DFT results

Within r2SCAN+SOC, a neutral Ta_Sr center (site 1 of 2) in Sr3TaTi2O9 (P-3m1) (45-atom simulation cell) is found to have a density of states within about 0.4 eV of the Fermi level of 0.223 states/eV per atom. Within DFT-PBEsol, Sc6InGa (P4/mmm) is found to have a density of states within about 0.4 eV of the Fermi level of 1.358 states/eV per atom. A Cd_Ga center in ZrNbGa (I4/mmm) (1 out of 10) was studied in DFT-HSE06, where its density of states within about 0.4 eV of the Fermi level equals 0.636 states/eV per atom. In4Ga3AlSe8 (P-42m) was studied in MS-PBEl, where its density of states within about 0.4 eV of the Fermi level equals 0.131 states/eV per atom. Within DFT-HSE06, a neutral V_Sn center in Sr3RhIn3Sn2 (P31m) (27-atom simulation cell) (remark: doubtful: the average over energy may be far from the value at the Fermi level itself, and can even change the other way) is found to have a density of states within about 0.4 eV of the Fermi level of 0.458 states/eV per atom. Ba2CaAu (R3m) was studied in r2SCAN+SOC, where its density of states within about 0.4 eV of the Fermi level equals 1.047 states/eV per atom. Within DFT-PBEsol, SnGe3 (P-1) is found to have a density of states within about 0.4 eV of the Fermi level of 0.091 states/eV per atom. A Bi_Sb center (4-fold site) in BaPdZnSb2 (Cmme) (1 out of 12) was studied in DFT-PBEsol, where its density of states within about 0.4 eV of the Fermi level equals 0.296 states/eV per atom. Cd2Si (Fm-3m) was studied in SCAN, where its density of states within about 0.4 eV of the Fermi level equals 0.213 states/eV per atom. Within HISS, a Ge_Sb center in Y8Sb3Te4S (R-3m) (1 out of 6) is found to have a density of states within about 0.4 eV of the Fermi level of 0.348 states/eV per atom. Sc4SbTe3 (I4/mmm) was studied in DFT (LDA), where its density of states within about 0.4 eV of the Fermi level equals 0.659 states/eV per atom. A neutral Al_Cu center (next to 6 Al, 2 Au and 4 Cu) in AuCu3Al2 (C2/c) (48-atom simulation cell) was studied in DFT-PBEsol, where its density of states within about 0.4 eV of the Fermi level equals 0.233 states/eV per atom. Hf3InN (Cmcm) was studied in HSE12s, where its density of states within about 0.4 eV of the Fermi level equals 0.399 states/eV per atom. A Zn_Cu center (8-fold site) in CuFeSb (R3m) (1 out of 8) was studied in optB88-vdW, where its density of states within about 0.4 eV of the Fermi level equals 0.616 states/eV per atom, its spin polarisation near the Fermi level equals -17.35 %, its net spin moment of the cell equals 17.53 μB and its largest spin moment on one atom equals 2.611 μB. BaAg6In6 (C2/m) was studied in r2SCAN+SOC, where its density of states within about 0.4 eV of the Fermi level equals 0.301 states/eV per atom. A neutral V_Au center (4-fold site) in AuTeSe (P2/c) (24-atom simulation cell) was studied in DFT-PBEsol, where its density of states within about 0.4 eV of the Fermi level equals 0.440 states/eV per atom. Within v2-sregTM, V2Al3 (C2/m) is found to have a density of states within about 0.4 eV of the Fermi level of 0.456 states/eV per atom. LaWN2 (C2/m) was studied in SOGGA, where its density of states within about 0.4 eV of the Fermi level equals 0.332 states/eV per atom. Sc4GeAs2Se (P2/m) was studied in DFT-HSE06, where its density of states within about 0.4 eV of the Fermi level equals 0.142 states/eV per atom. Within SG4, TaSiTe (P4/nmm) is found to have a density of states within about 0.4 eV of the Fermi level of 0.440 states/eV per atom. An Ag_Tl center in Li2Tl (Cmcm) (1 out of 12) was studied in DFT-PBEsol, where its density of states within about 0.4 eV of the Fermi level equals 0.295 states/eV per atom. SrHg3 (P63/mmc) was studied in r2SCAN-L, where its density of states within about 0.4 eV of the Fermi level equals 0.546 states/eV per atom. Within DFT-PBEsol, a neutral V vacancy in Nb7V (I4/mmm) (32-atom cell) is found to have a density of states within about 0.4 eV of the Fermi level of 1.374 states/eV per atom. Within optB88-vdW, a neutral Sn_Se center (site 3 of 4) in TiSn2TaSe8 (C2/m) (24-atom simulation cell) is found to have a density of states within about 0.4 eV of the Fermi level of 0.406 states/eV per atom. Within MS-B86bl, WPO5 (C2/c) is found to have a density of states within about 0.4 eV of the Fermi level of 0.404 states/eV per atom. Within DFT-PBEsol, a Ga_Zn center in ScAuZnIn (F-43m) (1 out of 8) is found to have a density of states within about 0.4 eV of the Fermi level of 0.358 states/eV per atom. A neutral H_i center in Ta4FeCo (I422) (24-atom simulation cell) was studied in DFT-r2SCAN, where its density of states within about 0.4 eV of the Fermi level equals 0.914 states/eV per atom. A Re_Mo center in MoNi5 (F-43m) (1 out of 4) was studied in vdW-DF3-opt1, where its density of states within about 0.4 eV of the Fermi level equals 1.078 states/eV per atom. TaRh2Al (I4/mmm) was studied in DFT-r2SCAN, where its density of states within about 0.4 eV of the Fermi level equals 0.410 states/eV per atom. A Si_Ga center in La3Ga (P6_3/mmc) (1 out of 6) was studied in DFT-PBEsol, where its density of states within about 0.4 eV of the Fermi level equals 1.064 states/eV per atom. Within DFT-PBEsol, a Sn_Cd center in Ba2Cd (I4/mmm) (1 out of 9) is found to have a density of states within about 0.4 eV of the Fermi level of 0.989 states/eV per atom. Within r2SCAN+SOC, Cu substituting for Zn (next to 2 Zn) in Sr3Zn3Ga (P-1) (1 in 12) is found to have a density of states within about 0.4 eV of the Fermi level of 0.623 states/eV per atom.